SCAN+rVV10 predicts that Co₃FePdNi₃ [P4mm] has a D(E) averaged from about 0.2 eV below to about 0.2 eV above E_F of 0.760 states/eV per atom, a spin polarisation near the Fermi level of -63.94 % and a maximum site-projected spin moment of 2.956 Bohr magnetons. r2SCAN gives V₁₂Sn₂SiGe [Fm3̄] a computed bandgap energy of 0.00 eV. rev-vdW-DF2 predicts that Sn3S2Se2Te2 [P-3m1] (P3m1 order with 17% unlike pairs) has a D(E) averaged from about 0.4 eV below to about 0.4 eV above E_F of 0.357 states/eV per atom and a total energy minus that of the P3m1 configuration in which 33% of pairs are unlike of 0.027 meV atom⁻¹. HSE06 predicts that BaIrPtO6 [P312] has an a of 5.259 Å, a lattice parameter c of 5.735 Å, a ρ of 7.501 g/cc, a mean nearest-neighbour (NN) spacing of 2.026 Å, a shortest bond length from Pt to its first coordination sphere of 1.998 Å and a maximum first-shell Pt–neighbour separation r_max of 1.998 Å. PBEsol gives LaRhAl₄Si₂ [P4/mmm] a cell volume per atom of 17.9 Å3/atom. HSE06 predicts that ordered GaP₀.₈₇₅Sb₀.₁₂₅ [I4̄2m] has a cell volume per atom of 21.3 Å3/atom. MACE-MPA-0 (machine-learned potential) gives Mn7InN2 [P4/mmm] a cell volume per atom of 11.4 Å3/atom. WC predicts that MgAlB₄ [P6/mmm] has a D(E) averaged from about 0.2 eV below to about 0.2 eV above E_F of 0.114 states/eV per atom. LDA gives SiBiSe3 [R-3] an average electron effective mass of 0.12 m0. r2SCAN+rVV10 predicts that C4H3OsO4P [Cc] has a cell volume per atom of 14.0 Å3/atom. rVV10 predicts that IrSnSe4 [P2/m] has a D(E) averaged from about 0.2 eV below to about 0.2 eV above E_F of 0.453 states/eV per atom, a G_Hill of 27.12 GPa, a Young's modulus E in the Hill approximation of 69.68 GPa, a ν_H of 0.285, a longitudinal wave velocity of the polycrystalline aggregate of 3.489 km/s and a v_t (polycrystal) of 1.915 km/s. B3LYP gives SnPtS4 [P3m1] (-3% biaxial strain in the (0001) plane) a computed direct band gap of 2.900 eV. WC predicts that Ti2TaCu [I4/mmm] (remark: doubtful: it includes the strain energy of another functional's geometry) has a ΔH_f of 0.01 eV atom⁻¹. SevenNet-l3i5+D3(BJ) (machine-learned potential) gives InAl5PAs5 [Pmm2] a cell volume per atom of 23.3 Å3/atom. PBEsol predicts that Mg2MnN3 [P-1] (-2% uniaxial strain along [001]) has a maximum first-shell N–neighbour separation r_max of 1.812 Å and a mean transverse normal strain of 1.421 %. PBEsol gives Sr₃SiO [Imma] (+1% (100) biaxial strain) an energy relative to the unstrained structure of 1.727 meV atom⁻¹ and a mean in-plane stress (negative in compression) of 1.136 GPa. r2SCAN gives Cs₂FeBrF₆ [I4/mmm] (↑↓↑↓ spin stacking of (101) planes) (remark: doubtful: the cells may differ in a second way, such as a distortion that only some of them made, so their differences needn't come from the stated change) a cell volume per atom of 19.6 Å3/atom. PET-OMAD-S (machine-learned potential) predicts that Cd₂PtSSe₂ [P3̄m1] has a B_0 of 80 GPa. PBEsol predicts that ordered Cs₀.₅K₂.₅As [P3m1] (keeping the CsK₅P₂ lattice) has a B_0 of 18 GPa. PBEsol gives Y5O7 [C2/m] a computed bandgap energy of 0.00 eV. PBEsol gives Zr3TiC2Ga2 [P3m1] a ΔH_f of -0.78 eV atom⁻¹. SCAN gives K₂CaPbBr₆ [Fm3̄m] a ΔH_f of -1.81 eV atom⁻¹. HSE06 gives Ni₃InSnS₂ [R3̄m] (+1.5% (0001) biaxial strain) a D(E) averaged from about 0.2 eV below to about 0.2 eV above E_F of 0.304 states/eV per atom, an energy relative to the unstrained structure of 3.177 meV atom⁻¹ and a mean in-plane stress (negative in compression) of 2.054 GPa. HSE06 predicts that a two-dimensional crystal of SnSeTe (strained +2% along both in-plane axes) has an E_vac − E_CBM of 5.56 eV.